Calculated properties

A Zn atom (bonded to 4 O; to 5 O without the defect; 3.12 Å from the defect) at an O vacancy (charge +2; the missing O was bonded to 2 In and 1 Ga; nearest metals In at 2.5 Å, Ga at 3.0 Å, In at 3.0 Å, Zn at 3.1 Å and In at 3.3 Å) in low-density a-InGaZnO$_{4}$ (ρ = 5.53 g/cm³) was studied in DFT (r2SCAN) (remark: not checked against measurements; a learned potential made the glass; without the cell's charged background, about 0.2 eV higher per unit of positive charge; with the core hole its sign may differ), where its initial-state Zn 1s binding-energy shift (relative to its element's mean in the defect-free film) equals -0.47 eV and its initial-state Zn 1s binding-energy shift (relative to the same atom without the defect) equals -0.02 eV.